Calculated properties

According to ωB97X-D3(BJ), the gas-phase WF6 + AlCl3 ligand-exchange product complex before dissociation into WClF5 and AlCl2F (singlet spin state) has a ΔS(298 K, 1 bar) relative to separated reactants of -164.2 J/(mol K), a r(F–Al) for the extra bond linking the two reactants of 1.77 Å, an order of the additional fluorine-aluminum bond between the two reacting species from Mayer analysis of 0.68 and a sum of Hirshfeld charges on the atoms of the first reactant of -0.05 e.

According to ωB97X-D3(BJ), the product complex of the gas-phase protolysis Ir(EtCp)(chd) + N2H4 → Ir(NH2NH)(chd) + EtCpH (singlet; EtCpH: 1-ethylcyclopentadiene, chd: 1,3-cyclohexadiene) has a ΔS(298 K, 1 bar) relative to separated reactants of -185.3 J/(mol K) and a sum of Hirshfeld charges on the atoms of the first reactant of -0.05 e.

At the ωB97X-D3(BJ) level, the reactant complex (RC) for the ligand-exchange reaction ZrCl$_4$ + SiH(CH$_3$)$_3$ → ZrHCl$_3$ + SiCl(CH$_3$)$_3$ in the gas phase (multiplicity: singlet) shows a ΔS(298 K, 1 bar) relative to separated reactants of -138.1 J/(mol K) and a sum of Hirshfeld charges on the atoms of the first reactant of -0.12 e.

At the ωB97X-D3(BJ) level, the prereaction adduct in the vapor-phase silylation InCl$_3$ + SiH$_2$Cl$_2$ → In(SiHCl$_2$)Cl$_2$ + HCl (multiplicity: singlet) shows a ΔS(298 K, 1 bar) relative to separated reactants of -144.3 J/(mol K), a r(In–Cl) for the extra bond linking the two reactants of 2.68 Å, an order of the additional indium-chlorine bond between the two reacting species from Mayer analysis of 0.30 and a sum of Hirshfeld charges on the atoms of the first reactant of -0.18 e.

At the ωB97X-D3(BJ) level, the reactant adduct in the vapor-phase protolysis step ZrCl$_4$ + HCOOH → Zr(HCOO)Cl$_3$ + HCl (multiplicity: singlet) shows a ΔS(298 K, 1 bar) relative to separated reactants of -151.3 J/(mol K) and a sum of Hirshfeld charges on the atoms of the first reactant of -0.19 e.

At the ωB97X-D3(BJ) level, the reactant complex of the gas-phase protolysis Ir(MeCp)(cod) + HI → Ir(cod)I + MeCpH (singlet; MeCpH: 1-methylcyclopentadiene, cod: 1,5-cyclooctadiene) shows a ΔS(298 K, 1 bar) relative to separated reactants of -146.2 J/(mol K) and a sum of Hirshfeld charges on the atoms of the first reactant of 0.05 e.

At the ωB97X-D3(BJ) level, the product complex (PC) for the ligand exchange WOCl$_4$(g) + Zn(C$_2$H$_5$)$_2$(g) → WO(C$_2$H$_5$)Cl$_3$(g) + Zn(C$_2$H$_5$)Cl(g) (multiplicity: singlet) shows a ΔS(298 K, 1 bar) relative to separated reactants of -176.7 J/(mol K), a chlorine–zinc interatomic distance (shorter additional reactant–reactant bond) of 2.44 Å, a Cl–Zn Mayer bond order (shorter extra bond linking the reactants) of 0.38, a Cl···Zn separation in the longer of the additional bonds joining the reactants of 2.59 Å, a Mayer bond order of the longer additional Cl-Zn bond between the two reactants of 0.25 and a sum of Hirshfeld charges on the atoms of the first reactant of -0.18 e.

At the ωB97X-D3(BJ) level, the product complex of the gas-phase abstraction MoOCl4 + CH3 → MoOCl3 + CH3Cl (doublet) shows a ΔS(298 K, 1 bar) relative to separated reactants of -119.1 J/(mol K), a sum of Hirshfeld charges on the atoms of the first reactant of -0.16 e and a summed atomic spin populations Σρ_spin of the reactant 1 fragment of 1.00.

At the ωB97X-D3(BJ) (ωB97X-V for some structures) level, an intermediate in the gas-phase ligand-exchange reaction MoOCl$_4$ + AlH$_3$ → MoH(O)Cl$_3$ + AlH$_2$Cl (singlet, with both the reactant and the product bonds) shows a ΔS(298 K, 1 bar) relative to separated reactants of -129.9 J/(mol K).

According to ωB97X-D3(BJ), the product complex (PC) for the ligand exchange TaCl$_5$(g) + Al(CH$_3$)$_3$(g) → Ta(CH$_3$)Cl$_4$(g) + Al(CH$_3$)$_2$Cl(g) (multiplicity: singlet) has a ΔS(298 K, 1 bar) relative to separated reactants of -166.7 J/(mol K), a r(Cl–Al) for the extra bond linking the two reactants of 2.30 Å, an order of the additional chlorine-aluminum bond between the two reacting species from Mayer analysis of 0.59 and a sum of Hirshfeld charges on the atoms of the first reactant of 0.04 e.

According to ωB97X-D3(BJ), a gas-phase oxidative-addition intermediate (reactants Ni(CO)$_3$ + SiH$_4$, product NiH(SiH$_3$)(CO)$_3$) (singlet, with both the reactant and the product bonds) has a ΔS(298 K, 1 bar) relative to separated reactants of -117.2 J/(mol K) and a sum of Hirshfeld charges on the atoms of the first reactant of -0.02 e.

At the ωB97X-D3(BJ) level, the reactant complex of the gas-phase reaction HfCpCl3 + Si(OOH)(OSiH3)3 → Hf(OOSi(OSiH3)3)Cl3 + CpH (singlet; second reactant: a molecular model of a hydroperoxide; surface modeled: silica) shows a ΔS(298 K, 1 bar) relative to separated reactants of -250.2 J/(mol K), a r(Hf–O) for the extra bond linking the two reactants of 2.33 Å, an order of the additional hafnium-oxygen bond between the two reacting species from Mayer analysis of 0.28, a r(Hf–H) for the extra bond linking the two reactants of 2.45 Å, an order of the additional hafnium-hydrogen bond between the two reacting species from Mayer analysis of 0.14 and a sum of Hirshfeld charges on the atoms of the first reactant of -0.08 e.

According to ωB97X-D3(BJ), the precursor complex for the gas-phase reaction between MoOF$_4$ and SiH(OSiH$_3$)$_3$ giving Mo(Si(OSiH$_3$)$_3$)(OH)F$_4$ (singlet; second reactant: a molecular model of a hydride; surface modeled: silica) has a ΔS(298 K, 1 bar) relative to separated reactants of -176.7 J/(mol K), a r(Mo–O) for the extra bond linking the two reactants of 2.40 Å, an order of the additional molybdenum-oxygen bond between the two reacting species from Mayer analysis of 0.22 and a sum of Hirshfeld charges on the atoms of the first reactant of -0.03 e.

At the ωB97X-D3(BJ) level, the product complex (PC) for the ligand exchange SiCl$_4$(g) + Al(CH$_3$)$_3$(g) → SiCl$_3$CH$_3$(g) + Al(CH$_3$)$_2$Cl(g) (multiplicity: singlet) shows a ΔS(298 K, 1 bar) relative to separated reactants of -148.5 J/(mol K), a r(Cl–Al) for the extra bond linking the two reactants of 2.60 Å, an order of the additional chlorine-aluminum bond between the two reacting species from Mayer analysis of 0.29 and a sum of Hirshfeld charges on the atoms of the first reactant of -0.04 e.

At the ωB97X-D3(BJ) level, the pre-addition complex of MoO$_2$Cl$_2$ with N$_2$H$_4$ en route to MoO(NH$_2$NH)(OH)Cl$_2$ in the gas phase (multiplicity: singlet) shows a ΔS(298 K, 1 bar) relative to separated reactants of -166.0 J/(mol K) and a sum of Hirshfeld charges on the atoms of the first reactant of -0.28 e.

According to ωB97X-D3(BJ), the reactant complex of the gas-phase reaction Si(CH3)3(N(CH3)2) + Si(OOH)(OSiH3)3 → Si(CH3)3(OOSi(OSiH3)3) + HN(CH3)2 (singlet; second reactant: a molecular model of a hydroperoxide; surface modeled: silica) has a ΔS(298 K, 1 bar) relative to separated reactants of -208.0 J/(mol K) and a sum of Hirshfeld charges on the atoms of the first reactant of 0.14 e.

At the ωB97X-D3(BJ) level, the reactant complex of the gas-phase protolysis TiCpCl3 + HCOOH → Ti(HCOO)CpCl2 + HCl (multiplicity: singlet) shows a ΔS(298 K, 1 bar) relative to separated reactants of -162.5 J/(mol K) and a sum of Hirshfeld charges on the atoms of the first reactant of 0.02 e.

According to ωB97X-D3(BJ), the reactant adduct in the vapor-phase protolysis step ZrF$_4$ + N$_2$H$_4$ → Zr(NH$_2$NH)F$_3$ + HF (multiplicity: singlet) has a ΔS(298 K, 1 bar) relative to separated reactants of -139.2 J/(mol K) and a sum of Hirshfeld charges on the atoms of the first reactant of -0.24 e.

At the ωB97X-D3(BJ) level, a gas-phase MoO$_2$Br$_2$ + BH$_3$ → MoH(O)(BH$_2$O)Br$_2$ addition intermediate (singlet, with both the reactant and the product bonds) shows a ΔS(298 K, 1 bar) relative to separated reactants of -145.9 J/(mol K), a r(Mo–B) for the extra bond linking the two reactants of 2.39 Å, an order of the additional molybdenum-boron bond between the two reacting species from Mayer analysis of 0.28 and a sum of Hirshfeld charges on the atoms of the first reactant of 0.09 e.

At the ωB97X-D3(BJ) (ωB97X-V for some structures) level, the reactant complex of the gas-phase addition WOF4 + BH3 → WH(BH2O)F4 (singlet) shows a ΔS(298 K, 1 bar) relative to separated reactants of -142.0 J/(mol K).

According to ωB97X-D3(BJ), the product complex of the gas-phase reaction Al(CH3CH(CH3)O)(CH3)2 + B(OH)(OSiH3)2 → Al(OB(OSiH3)2)(CH3)2 + CH3CH(CH3)OH (singlet; second reactant: a molecular model of boron's hydroxyl; surface modeled: silica) has a ΔS(298 K, 1 bar) relative to separated reactants of -210.6 J/(mol K) and a sum of Hirshfeld charges on the atoms of the first reactant of 0.13 e.

At the ωB97X-D3(BJ) level, the reactant complex of the gas-phase ligand exchange Rh(CH2CHCH2)(CO)2 + Zn(C2H5)2 → Rh(C2H5)(CO)2 + Zn(CH2CHCH2)(C2H5) (singlet) shows a ΔS(298 K, 1 bar) relative to separated reactants of -185.9 J/(mol K), a r(Rh–Zn) for the extra bond linking the two reactants of 2.78 Å, an order of the additional rhodium-zinc bond between the two reacting species from Mayer analysis of 0.14 and a sum of Hirshfeld charges on the atoms of the first reactant of 0.14 e.

According to ωB97X-D3(BJ), an intermediate in the gas-phase ligand-exchange reaction Ta(CH$_3$)$_3$Cl$_2$ + BH$_3$ → TaH(CH$_3$)$_2$Cl$_2$ + BH$_2$CH$_3$ (singlet, with both the reactant and the product bonds) has a ΔS(298 K, 1 bar) relative to separated reactants of -174.5 J/(mol K), a r(Ta–B) for the extra bond linking the two reactants of 2.55 Å, an order of the additional tantalum-boron bond between the two reacting species from Mayer analysis of 0.32 and a sum of Hirshfeld charges on the atoms of the first reactant of 0.24 e.

According to ωB97X-D3(BJ), an intermediate local minimum on the potential energy surface of the gas-phase protolysis NbBr$_5$ + N$_2$H$_4$ → Nb(NH$_2$NH)Br$_4$ + HBr (on the singlet surface, old H-N bond retained and new Nb-N bond formed, other reacting bonds absent) has a ΔS(298 K, 1 bar) relative to separated reactants of -173.4 J/(mol K), a r(Br–H) for the extra bond linking the two reactants of 2.12 Å, an order of the additional bromine-hydrogen bond between the two reacting species from Mayer analysis of 0.27 and a sum of Hirshfeld charges on the atoms of the first reactant of -0.33 e.